Calculated properties

With DD-r2SCAN, we obtain for Nb on Ga's site in wurtzite GaN (space group P63mc) (in its lowest form at each charge) (remark: not checked against measurements) a lowest principal value of the elastic dipole (positive if it expands the crystal) (charge +2, Fermi level at the valence band top) of 2.4 eV, a middle principal value of the elastic dipole (positive if it expands the crystal) (charge +2, Fermi level at the valence band top) of 11.5 eV and a highest principal value of the elastic dipole (positive if it expands the crystal) (charge +2, Fermi level at the valence band top) of 11.5 eV. With DFT (r2SCAN), we obtain for a pair made of a missing O atom and a Hf dopant on an Al site in rhombohedral AlLaO3 (lowest-energy configuration for each charge state) (remark: rough, as the host's stress is far from linear; the supercell may bias an open shell's anisotropy; not checked against measurements) a lowest principal value of the elastic dipole (positive if it expands the crystal) (charge 0) of 12.2 eV, a middle principal value of the elastic dipole (positive if it expands the crystal) (charge 0) of 14.4 eV and a highest principal value of the elastic dipole (positive if it expands the crystal) (charge 0) of 19.5 eV. With DD-r2SCAN, we obtain for a pair made of F in an interstitial position and Au on a lattice site in diamond cubic Si (space group Fd-3m, no. 227) (lowest-energy configuration for each charge state) a lowest principal value of the elastic dipole (positive if it expands the crystal) (charge -1, Fermi level at the valence band top) of -0.5 eV, a middle principal value of the elastic dipole (positive if it expands the crystal) (charge -1, Fermi level at the valence band top) of 11.9 eV and a highest principal value of the elastic dipole (positive if it expands the crystal) (charge -1, Fermi level at the valence band top) of 17.5 eV. Calculations on a pair made of a N dopant on an O site and a Ge dopant on a Si site in α-quartz SiO2 (lowest-energy configuration for each charge state) with hybrid DFT (HSE06) (remark: the supercell may bias an open shell's anisotropy; not checked against measurements) yield a lowest principal value of the elastic dipole (positive if it expands the crystal) (charge 0) of -0.3 eV, a middle principal value of the elastic dipole (positive if it expands the crystal) (charge 0) of 0.4 eV and a highest principal value of the elastic dipole (positive if it expands the crystal) (charge 0) of 2.4 eV. With hybrid DFT (HSE06), we obtain for a pair made of a Ti dopant on a Hf site and a Ga dopant on a Hf site in ordered Hf0.5Zr0.5O2 (space group Pc, no. 7) (ordered phase of the alloy, minimum-energy defect configuration at each q) (remark: not checked against measurements) a lowest principal value of the elastic dipole (positive if it expands the crystal) (charge -1, Fermi level at the valence band top) of -8.3 eV, a middle principal value of the elastic dipole (positive if it expands the crystal) (charge -1, Fermi level at the valence band top) of -3.2 eV and a highest principal value of the elastic dipole (positive if it expands the crystal) (charge -1, Fermi level at the valence band top) of 3.6 eV. With DD-r2SCAN, we obtain for a pair made of a Zn dopant on an Al site and a Ge dopant on an Al site in wurtzite AlN (space group P63mc, no. 186) (lowest-energy configuration for each charge state) (remark: not checked against measurements) a lowest principal value of the elastic dipole (positive if it expands the crystal) (charge +1, Fermi level at the valence band top) of 4.0 eV, a middle principal value of the elastic dipole (positive if it expands the crystal) (charge +1, Fermi level at the valence band top) of 4.4 eV and a highest principal value of the elastic dipole (positive if it expands the crystal) (charge +1, Fermi level at the valence band top) of 9.9 eV. With hybrid DFT (HSE06), we obtain for Mg on Ga's site next to Te on P's site in zinc-blende GaP (space group F-43m) (in its lowest form at each charge) (remark: not checked against measurements) a lowest principal value of the elastic dipole (positive if it expands the crystal) (charge 0) of 9.7 eV, a middle principal value of the elastic dipole (positive if it expands the crystal) (charge 0) of 12.4 eV and a highest principal value of the elastic dipole (positive if it expands the crystal) (charge 0) of 12.4 eV. Calculations on Li on Mg's site next to Ti on Mg's site in MgO (space group Fm-3m) (in its lowest form at each charge) with DFT (r2SCAN) (remark: the supercell may bias an open shell's anisotropy; not checked against measurements) yield a lowest principal value of the elastic dipole (positive if it expands the crystal) (charge 0) of -0.8 eV, a middle principal value of the elastic dipole (positive if it expands the crystal) (charge 0) of 1.1 eV and a highest principal value of the elastic dipole (positive if it expands the crystal) (charge 0) of 1.7 eV. With hybrid DFT (HSE06), we obtain for Fe in an interstitial position in alpha-Al2O3 (lowest-energy configuration for each charge state) (remark: the spin is unsure; not checked against measurements) a lowest principal value of the elastic dipole (positive if it expands the crystal) (charge +2, Fermi level at the valence band top) of 5.9 eV, a middle principal value of the elastic dipole (positive if it expands the crystal) (charge +2, Fermi level at the valence band top) of 5.9 eV and a highest principal value of the elastic dipole (positive if it expands the crystal) (charge +2, Fermi level at the valence band top) of 33.8 eV. Calculations on a pair made of a W dopant on a Hf site and an Al dopant on a Hf site in monoclinic HfO2 (space group P21/c, no. 14) (lowest-energy configuration for each charge state) with hybrid DFT (HSE06) (remark: not checked against measurements) yield a lowest principal value of the elastic dipole (positive if it expands the crystal) (charge +1, Fermi level at the valence band top) of -19.3 eV, a middle principal value of the elastic dipole (positive if it expands the crystal) (charge +1, Fermi level at the valence band top) of -16.4 eV and a highest principal value of the elastic dipole (positive if it expands the crystal) (charge +1, Fermi level at the valence band top) of -5.8 eV. Calculations on a pair made of H in an interstitial position and a missing Zn atom in zinc-blende ZnTe (lowest-energy configuration for each charge state) with DFT (r2SCAN) (remark: not checked against measurements) yield a lowest principal value of the elastic dipole (positive if it expands the crystal) (charge -1, Fermi level at the valence band top) of -3.6 eV, a middle principal value of the elastic dipole (positive if it expands the crystal) (charge -1, Fermi level at the valence band top) of -1.8 eV and a highest principal value of the elastic dipole (positive if it expands the crystal) (charge -1, Fermi level at the valence band top) of -1.8 eV. With DD-r2SCAN, we obtain for a vacancy of Si next to interstitial H in 4H-SiC (space group P63mc) (in its lowest form at each charge) (remark: not checked against measurements) a lowest principal value of the elastic dipole (positive if it expands the crystal) (charge -2, Fermi level at the valence band top) of 1.0 eV, a middle principal value of the elastic dipole (positive if it expands the crystal) (charge -2, Fermi level at the valence band top) of 4.0 eV and a highest principal value of the elastic dipole (positive if it expands the crystal) (charge -2, Fermi level at the valence band top) of 12.8 eV. Calculations on a pair made of a missing O atom and a Ca dopant on a Ga site in β-Ga2O3 (space group C2/m, no. 12) (lowest-energy configuration for each charge state) with hybrid DFT (HSE06) (remark: not checked against measurements) yield a lowest principal value of the elastic dipole (positive if it expands the crystal) (charge -1, Fermi level at the valence band top) of 3.6 eV, a middle principal value of the elastic dipole (positive if it expands the crystal) (charge -1, Fermi level at the valence band top) of 9.0 eV and a highest principal value of the elastic dipole (positive if it expands the crystal) (charge -1, Fermi level at the valence band top) of 9.3 eV. Calculations on a pair made of a F dopant on an O site and an Al dopant on an Y site in cubic Y2O3 (lowest-energy configuration for each charge state) with DD-r2SCAN (remark: the supercell may bias an open shell's anisotropy; not checked against measurements) yield a lowest principal value of the elastic dipole (positive if it expands the crystal) (charge 0) of -13.4 eV, a middle principal value of the elastic dipole (positive if it expands the crystal) (charge 0) of -9.8 eV and a highest principal value of the elastic dipole (positive if it expands the crystal) (charge 0) of -7.8 eV. Calculations on a pair made of a Zr dopant on a Sc site and an Al dopant on a Sc site in cubic Sc2O3 (lowest-energy configuration for each charge state) with DFT (r2SCAN) (remark: the supercell may bias an open shell's anisotropy; not checked against measurements) yield a lowest principal value of the elastic dipole (positive if it expands the crystal) (charge 0) of -6.6 eV, a middle principal value of the elastic dipole (positive if it expands the crystal) (charge 0) of -5.8 eV and a highest principal value of the elastic dipole (positive if it expands the crystal) (charge 0) of -4.7 eV. Calculations on a pair made of a missing As atom and a Be dopant on a B site in cubic BAs (lowest-energy configuration for each charge state) with DD-r2SCAN (remark: not checked against measurements) yield a lowest principal value of the elastic dipole (positive if it expands the crystal) (charge 0) of -6.8 eV, a middle principal value of the elastic dipole (positive if it expands the crystal) (charge 0) of 0.7 eV and a highest principal value of the elastic dipole (positive if it expands the crystal) (charge 0) of 0.7 eV.